DFT results

compound & case & functional & remark & desorption energy of the gaseous product [eV] \\
\hline
amorphous SiO2 surface with an OH density of 4.1 nm⁻² & reaction O-H* + O-Mn(EtCp)* → (O)2Mn* + EtCpH (later ligand exchange; following O-H* + Mn(EtCp)2 → O-Mn(EtCp)* + EtCpH; the grafted Mn is bonded to one O and one OH of the surface), periodic surface cell, 1.45 nm² & r2SCAN+rVV10 & not checked against measurements; one patch of a glass that a learned potential made; the reference surface isn't in its lowest form & 1.33 \\